Calculated properties

LDA gives CsRbO₂Cl [Cm] (remark: doubtful: it includes the strain energy of another functional's geometry) a formation energy per atom of -1.40 eV per atom.
GGA-PBEsol gives Ba₂SnSiGe₂ [Pc] a formation energy per atom of -0.51 eV per atom.
PET-OMAD-S (machine-learned potential) predicts that ZrCuGe [I4/mmm] has a formation energy per atom of -0.66 eV per atom.
HSE gives Ir2CoNi [I-4m2] (remark: doubtful: it includes the strain energy of another functional's geometry) a formation energy per atom of 0.28 eV per atom.
SevenNet-0 (machine-learned potential) gives a sheet of HfTiSe3Te [Pm] (1 layer) (remark: doubtful: it includes the strain energy of another functional's geometry) a formation energy per atom of -1.15 eV per atom.
HSE gives Pt₄NiAl₂Co₃ [Amm2] a formation energy per atom of -0.76 eV per atom.
r²SCAN+rVV10 gives Ge₆SnTe₈ [R-3] a formation energy per atom of -0.01 eV per atom.
optB88-vdW predicts that Fe2Al3Si [Fd-3m] (remark: doubtful: it includes the strain energy of another functional's geometry) has a formation energy per atom of -0.39 eV per atom.
PET-OMat-S (machine-learned potential) predicts that HfZrTaTe₆ [Cm] (remark: doubtful: it includes the strain energy of another functional's geometry) has a formation energy per atom of -0.67 eV per atom.
r²SCAN+rVV10 gives CoPt₂Ni [R-3m] (remark: doubtful: it includes the strain energy of another functional's geometry) a formation energy per atom of -0.08 eV per atom.
r²SCAN predicts that Ba₂Zn₂SiSn [P-6m2] has a formation energy per atom of -0.53 eV per atom.
r²SCAN predicts that Cs2ThI6 [P-3m1] has a formation energy per atom of -1.82 eV per atom.
HSE predicts that BaPtNiAl₅ [Imm2] (remark: doubtful: it includes the strain energy of another functional's geometry) has a formation energy per atom of -0.70 eV per atom.
GGA-PBEsol gives Pt₂Au₃Ag₂ [C2/m] a formation energy per atom of -0.03 eV per atom.
HSE gives Zr₄PdAu [P4/mmm] (remark: doubtful: it includes the strain energy of another functional's geometry) a formation energy per atom of -0.51 eV per atom.
PET-OMat-S (machine-learned potential) gives HfZrS₃Te [Pm] (remark: doubtful: it includes the strain energy of another functional's geometry) a formation energy per atom of -1.39 eV per atom.
r²SCAN gives Ag₃Zn₆Ga₂BO₁₂ [I222] a formation energy per atom of -1.53 eV per atom.
r²SCAN+rVV10 predicts that an ultrathin sheet of NiS₆F₂ [C2/m] (1 layer) (remark: not the ground state; doubtful: it includes the strain energy of another functional's geometry) has a formation energy per atom of -0.54 eV per atom.
BEEF-vdW gives La₂IrAg [R-3m] (remark: doubtful: it includes the strain energy of another functional's geometry) a formation energy per atom of -0.55 eV per atom.
PET-OMAD-S (machine-learned potential) predicts that Ag₂Cu₃ [I4/mmm] has a formation energy per atom of 0.06 eV per atom.
AM05 predicts that BaAl2S4 [P4/nbm] has a formation energy per atom of -1.50 eV per atom.
SOGGA11 gives VCr₂Rh₅ [I4/mmm] (remark: doubtful: it includes the strain energy of another functional's geometry) a formation energy per atom of -0.20 eV per atom.
r²SCAN gives Mn4PdPtNi6 [C2/m] a formation energy per atom of -0.26 eV per atom.
MS1 gives W₂RuNi [I4/mmm] (remark: doubtful: it includes the strain energy of another functional's geometry) a formation energy per atom of 0.00 eV per atom.
SevenNet-l3i5 (machine-learned potential) predicts that CsAg₂Br₃ [Cmcm] has a formation energy per atom of -0.94 eV per atom.
r²SCAN predicts that Fe₂Nb₂O₇ [C2/m] has a formation energy per atom of -2.24 eV per atom.
LDA predicts that Zn8Te3Se5 [Cm] (remark: doubtful: it includes the strain energy of another functional's geometry) has a formation energy per atom of -0.44 eV per atom.
LDA gives Mn₂Ni₄Zn₃ [C2/m] (remark: doubtful: it includes the strain energy of another functional's geometry) a formation energy per atom of -0.11 eV per atom.
HSE gives YSc5S6 [C2/m] (remark: doubtful: it includes the strain energy of another functional's geometry) a formation energy per atom of -2.05 eV per atom.
WC gives CaPd₂InGa [P4/nmm] (remark: doubtful: it includes the strain energy of another functional's geometry) a formation energy per atom of -0.70 eV per atom.
PBEsol+D3 gives Cu₄Al₂InBS₈ [C2] a formation energy per atom of -0.69 eV per atom.
PET-OMAD-S (machine-learned potential) gives K₂TlCl₃ [Immm] a formation energy per atom of -1.65 eV per atom.